First-principles data

hybrid DFT (HSE06) gives the (11-20) facet of Cs₂FeF₆ (P-3m1, #164) (film thickness 9.1 Å) a highest spin magnetic moment among all atomic sites of 3.414 Bohr magnetons.